Simulation summary

Rb2NbVO2I8 (P-1) by SCAN+rVV10 → average DOS within approximately ±0.4 eV of the Fermi level 0.360 states/eV per atom, spin polarization around the Fermi energy 16.93 %, maximum site-projected spin moment 1.169 μ_B
TiVGe(100) surface (No. 129), 10.6-Å-thick slab by HSE06 (remark: doubtful: it includes the strain energy of another functional's geometry) → E_surf 2.68 J/m2
BaPtTeO₆(11-20) surface (No. 149), 10.5-Å-thick slab by HISS (remark: doubtful: it includes the strain energy of another functional's geometry) → E_surf 1.52 J/m2
Sc3Cu2Ga9 (Immm), neutral Cu interstitial, 42-atom cell by r2SCAN+rVV10 → average DOS within approximately ±0.4 eV of the Fermi level 0.308 states/eV per atom